crystal	space group	functional	result	lab value
Mo2O6·H2O	R3	r2SCAN meta-GGA	magnetization M 0.00 μB per atom	-
K2TeCl6	P21/c	r2SCAN+rVV10	mass per unit volume 2.72 g cm⁻³; decomposition energy ΔEd (compound minus competing phases) -60 meV/atom; atomization energy per atom 2.88 eV per atom	K2TeCl6 (phase not stated): density = 2.645 g/cm³
YbAuBi	P6_3mc	r2SCAN+rVV10	ΔEf -0.74 eV per atom	-
Sn2Br3Cl3	R3	r2SCAN+rVV10	highest Γ-point phonon frequency without LO–TO splitting 277 cm-1; dominant Raman peak position (150–450 cm⁻¹ window) 194 cm-1; dS/dΩ of the strongest Raman line within 150–450 cm⁻¹ 2306.4 10⁻⁹ per cm and steradian; total Raman scattering efficiency in the 150–450 cm⁻¹ range (excluding LO modes) 3499.6 10⁻⁹ per cm and steradian; area fraction of the most intense Raman band in the 150–450 cm⁻¹ range among all bands above 50 cm⁻¹ (excluding longitudinal modes) 33 %	-